Calculated properties

amorphous phase of In-Ga-Zn-O with 1:1:2 cation stoichiometry, In atom (bonded to 5 O; 2.12 Å from the defect) at an O vacancy (charge +2; the missing O was bonded to 1 In and 3 Zn; nearest metals In at 2.1 Å, Zn at 2.3 Å, Zn at 2.5 Å, Zn at 2.8 Å and Ga at 3.4 Å) by r2SCAN (remark: such values missed their lab check, which had only other elements; a learned potential made the glass) => ¹¹⁵In NQCC (C_Q) 285 MHz, quadrupolar asymmetry parameter ηQ 0.76
Ni-substituted W(110) (one host atom replaced in the top layer) by rev-vdW-DF2 => h_Ni above the clean-surface top atomic plane -0.18 Å, off-centre displacement of the nickel atom 0.18 Å, shortest d(Ni–W) 2.57 Å, Bader effective charge of Ni -0.41 e, largest host-lattice atomic displacement u_max 0.04 Å
the Si vacancy on Si-terminated fluorite CoSi2(311), ideal cut, lowest-energy termination by RPBE (remark: the same calculation in r2SCAN missed its lab check on pure metals' adatoms; a lower path may exist; this ideal face wouldn't be stable in equilibrium) => migration barrier across [01̄1] 1.06 eV, activation energy Q for diffusion transverse to [01̄1], formation plus migration, at exact stoichiometry and 300 °C 1.37 eV
anatase (titanium dioxide), Ni interstitial by r²SCAN with HSE06 band edges (remark: a lower state may be missing; less sure for a partly filled d or f shell; the host's gap is unsure) => charge-state transition level (4+/3+) referenced to the VBM 0.94 eV, charge-state transition level (4+/3+) under the CBM 2.69 eV, charge-state transition level (3+/2+) referenced to the VBM 1.72 eV, charge-state transition level (3+/2+) under the CBM 1.91 eV, charge-state transition level (2+/+) referenced to the VBM 2.85 eV, charge-state transition level (2+/+) under the CBM 0.78 eV
clean ruthenium (0001) surface, ordered monolayer of the alkyne C6H10 (R-C≡CH → RCC* + ½ H2, R = butyl), 3.97 molecules per nm², 1 per cell by rev-vdW-DF2 (remark: this kind of calculation missed its lab check; such tilts were far too large) => angle between the chain axis and the surface normal 44 degrees
amorphous InGaZnO4, O atom (of a hydroxyl; neighbours Ga at 1.92 Å (which has 4 O), In at 2.22 Å (6 O); H at 0.975 Å; 0.97 Å from the defect) at interstitial H (charge -1; as a hydroxyl; nearest metals Ga at 2.4 Å, Zn at 2.7 Å, In at 2.7 Å, Ga at 2.9 Å and Ga at 3.0 Å) by LAK ΔSCF on r²SCAN geometries (remark: a learned potential made the glass; metals trap two of the electrons, and in HSE06 such forms are almost never as stable as charge +1; includes a lasting rearrangement of the glass; without the cell's charged background, about 0.2 eV higher per unit of positive charge) => ΔBE(O 1s) relative to the O mean in the defect-free film 1.66 eV
gas-phase dissociative electron attachment e⁻ + Hguan → (CH3)2CHNHC(N(CH3)2)NC(CH3)2⁻ + H, parent molecule: N,N'-diisopropyl-N'',N''-dimethylguanidine by B2GP-PLYP-D3(BJ)//ωB97X-D3(BJ) (remark: not checked against measurements) => thermochemical threshold Eth(0 K) 3.65 eV
amorphous In-Zn-O with In:Zn = 2:1, In atom (bonded to 5 O at 2.05 to 2.20 Å), defect-free, quenched sample 2 by LAK on r²SCAN geometries (remark: such values missed their lab check, which had only other elements; a learned potential made the glass) => ¹¹⁵In NQCC (C_Q) 310 MHz
gas-phase dissociative ionization e⁻ + GaMe(OSiH3) → GaMe⁺ + SiH3O + 2 e⁻ by CCSD(T)//ωB97X-D3(BJ) (remark: not checked against measurements) => thermochemical threshold Eth(0 K) 11.09 eV
hydrolysis in liquid water of the Si–C linkage of a Si(OH)₂F-CH₃ cluster representing a low-dielectric-constant organosilicate, 3 further explicit waters, in pure water, direct path with no adduct by ωB97M-V/SMD//B3LYP-D4 (remark: this method missed its lab check) => electronic energy of the reactant complex relative to the isolated reactants -37.9 kJ/mol, electronic energy of the transition state relative to the separated reactants (Si-O forms, Si-C breaks and 3 H transfers) 131.1 kJ/mol, electronic energy change from the isolated reactants to the product complex -116.7 kJ/mol
free-standing ZrO₂ slab (parent phase: tetragonal P42/nmc, orientation: (100), cation layers: 8), indexed on a 3.6 × 3.6 × 5.2 Å cell, with 3 × (O replaced by 2 F) on each face per 37 Å² cell by LDA on r²SCAN+rVV10 geometries (remark: not checked against measurements; it may have no barrier to the lower form; only metastable) => surface energy σ (mean of both faces, relative to the crystal and free HF and H2O at 0 K) -0.8 J/m^2, ΔE vs. bulk m-phase (P21/c) and free HF and H₂O at 0 K -187.7 meV per cation, magnitude of the vacuum-level step across the film 0.11 eV
first intermediate in the aqueous cleavage of the Si-N bond of SiF3-NHSiH3 (a cluster model of silicon nitride) by HF with HCl, 3 further explicit waters, etchant at 1 mol/L, its parts already together, associative path; at this point: adduct by ωB97M-V/SMD//B3LYP-D4 => Wiberg bond index of the Si–N bond to the leaving group 0.72, charge of the central Si in Knizia's intrinsic atomic orbital scheme 2.01 e, IAO charge on the leaving N -1.17 e